Calculated properties

* Ge-I, C–vacancy pair, at the measured lattice, charge -2, spin 1, about Cs symmetry, nucleus: Ge with 4 Ge at 2.46 to 2.51 Å, 4.92 Å from the atom with the most spin, mean of 2 alike: DD-PBE0 on HSE06 geometries (remark: the isotropic part lacks core polarization) ⁷³Ge Fermi contact hyperfine interaction -3.42 MHz, anisotropic ⁷³Ge hyperfine coupling constant b (A∥ = a + 2b) -0.52 MHz
* Sn(NMe2)4 adsorbed on bare bixbyite In2O3(111), undissociated, 0.56 molecules/nm²: RPBE-D3//r²SCAN+rVV10 (remark: not checked against measurements; a bond of the surface opens) adsorption energy (negative if bound) -2.28 eV
* SiI₃* → SiI₂* + I* on the Si-terminated Mo₅Si₃(110) surface: rev-vdW-DF2 (remark: not checked against measurements) reaction energy for separately adsorbed reactants and products -0.90 eV
* amorphous indium-gallium oxide (1:2 In:Ga), O atom (bonded to 2 In and 2 Ga; 3.03 Å from the defect) at interstitial H (charge -1; as H on metal; nearest metals Ga at 1.6 Å, In at 2.1 Å, Ga at 2.8 Å, Ga at 2.8 Å and Ga at 2.8 Å): LAK on r²SCAN geometries (remark: such values missed their lab check; a learned potential made the glass; usually not the lowest form at this charge) oxygen-17 quadrupolar coupling C_Q -1.28 MHz
* Zr migration along the Ti-terminated Ir(111)/TiN(111) coincidence interface, coincidence-site match of 16:13 surface cells, θ = 13.9°, TiN strain 0.8%, 0.8%: RPBE (remark: the same calculation in r2SCAN missed its lab check; an idealized interface) energy difference between substitutional Zr and the most stable state of Zr there 0.00 eV
* InAl3P4 (P-43m), H on P's site, an ordered alloy: r²SCAN with HSE06 band edges (remark: a charge may not be stable) lower end of the stable charge-state range -2 e
* hafnium zirconium oxide HfZrO₄ (#7), complex of W at the Hf position and La at the Zr position, polar orthorhombic phase, Hf and Zr in alternate (001) planes, charge 0, spin 1/2, about C1 symmetry, nucleus: O with 1 W at 1.94 Å, 1 Zr at 2.24 Å and 1 Hf at 2.25 Å, 1.94 Å from the atom with the most spin: HSE06 Fermi contact hyperfine coupling a_iso of ¹⁷O 0.15 MHz, uniaxial hyperfine constant b of the oxygen-17 nucleus (A∥ = a + 2b) -9.19 MHz, nuclear quadrupole coupling constant of ¹⁷O 3.90 MHz, asymmetry parameter of the electric-field-gradient (EFG) tensor 0.46, atomic spin population (Voronoi partitioning) 0.060 electrons, atomic p spin population ρp (PAW sphere) 0.026 electrons
* interstitial H at the coincidence interface of IrAl(110) with O-terminated α-quartz SiO2(0001), one solute atom per 1.27 nm², matched at 10:6 surface cells, rotated by 0°, SiO2 strained by 1.4% and -0.6%: r2SCAN (remark: not checked against measurements; an idealized interface, with no sites tried inside the SiO2; the partner has distorted; the host has moments that may be an artifact) lowest segregation energy relative to an interstitial site in bulk IrAl (negative = favored) -2.73 eV
* SiC(10-10) slab (#186), wurtzite phase, slab thickness 18.6 Å, geometry optimized with (1×1) periodicity, cleavage between atomic layers separated by 1.77 Å, mixed Si/C termination on each side: r2SCAN (remark: may be a surface state) ionization energy from the highest occupied level 5.78 eV
* one Ag atom adsorbed on the Ir(111) slab with an applied equibiaxial tensile strain of 3%: transition-state theory on RPBE with r²SCAN+rVV10's prefactor (remark: not checked against measurements) hopping rate per path in the easiest direction at 25 °C 3.3e+10 s⁻¹, hopping rate per path in the easiest direction at 100 °C 7e+10 s⁻¹
* CH₃CH₂CH₂* → CH₃CHCH₂* + H* on the Al-terminated Ni₂Al₃(10-11) surface: rev-vdW-DF2 (remark: not checked against measurements) reaction energy for separately adsorbed reactants and products -0.19 eV
* gaseous Ru(OH)3, name: trihydroxoruthenium: G0W0@ωB97X-D3(BJ)//ωB97X-D3(BJ) (remark: not checked against measurements) binding energy of the occupied level numbered 1 from the HOMO, degenerate sets counted once 8.9 eV, binding energy of the occupied level numbered 2 from the HOMO, degenerate sets counted once 9.2 eV, binding energy of the occupied level numbered 3 from the HOMO, degenerate sets counted once 9.3 eV, binding energy of the occupied level numbered 4 from the HOMO, degenerate sets counted once 11.5 eV, binding energy of the occupied level numbered 5 from the HOMO, degenerate sets counted once 12.0 eV, binding energy of the occupied level numbered 6 from the HOMO, degenerate sets counted once 13.0 eV
* zinc-blende GaP (F-43m), Cd on Ga's site next to Cd on Ga's site, in its lowest form at each charge: HSE06 (remark: the pair may not be bound; not checked against measurements) defect level E(-1/-2) − Ev, hydrostatic strain with ΔV/V₀ = -1.5% 0.610 eV, defect level E(-1/-2) − Ev, hydrostatic strain with ΔV/V₀ = +1.5% 0.596 eV, (-1/-2) transition level above the valence band maximum under -2% biaxial (001) in-plane strain, for the lowest-energy orientation 0.615 eV, (-1/-2) transition level above the valence band maximum under +2% biaxial (001) in-plane strain, for the lowest-energy orientation 0.501 eV, Fermi level above EV at which the stable charge state changes between -1 and -2, for the lowest-energy defect orientation at -1% strain under uniaxial stress along [110] 0.607 eV, Fermi level above EV at which the stable charge state changes between -1 and -2, for the lowest-energy defect orientation at +1% strain under uniaxial stress along [110] 0.584 eV
* bare tetragonal SrTiO3(001), SrO-ended, ordered monolayer of the sulfonic acid C18H38O3S (R-SO3H → RSO3* + H*, R = octadecyl, H* on a surface anion), coverage 4.95 molecules nm⁻², 3 per surface cell: rev-vdW-DF2 (remark: this kind of calculation missed its lab check; such tilts were far too large) avg. tail tilt vs. surface normal 31 deg
* an As vacancy near the interface of Al2O3 on As-terminated In0.5Ga0.5As(001), 6.8 Å into the In0.5Ga0.5As from interface 1, the upper As-terminated (001) face of In0.5Ga0.5As against Al2O3, at a site bonded to 2 Ga + 2 In: HISS (remark: one site in one model; one charge is only metastable; the same calculation in HSE06 missed its lab check) +3/+1 trap level above the In₀.₅Ga₀.₅As valence band edge -0.09 eV, +2/+1 trap level above the In₀.₅Ga₀.₅As valence band edge -0.38 eV, +1/0 trap level above the In₀.₅Ga₀.₅As valence band edge 0.98 eV, +1/-1 trap level above the In₀.₅Ga₀.₅As valence band edge 0.97 eV, 0/-1 trap level above the In₀.₅Ga₀.₅As valence band edge 0.96 eV
* interstitial O near the interface of SiO₂ on the polar faces of GaN, 5.1 Å into the GaN from interface 2, the N face, (000-1), of GaN against SiO2, bonded to 4 Ga at charge +2, bonded to 3 Ga at charge -2: r2SCAN (remark: one site in one model; one charge is only metastable; the same calculation in HSE06 missed its lab check) 0/-1 trap level above the GaN valence band edge 2.70 eV